DFT results

LDA predicts that a CuPt-type Ga0.5In0.5As(11-20) slab (4.2 Å thick) has an electron affinity of 3.90 eV.

r²SCAN+SOC gives a sheet of In4Te2SeS (space group Pm) (2 layers) an electron affinity of 4.27 eV.

PBE gives an ORb2(10-11) slab (space group R-3m) (10.9 Å thick) an electron affinity of 1.46 eV.

PBEsol predicts that the (100) surface of ZnSnO3 (space group C2/m) (19.0 Å film) has an electron affinity of 5.70 eV.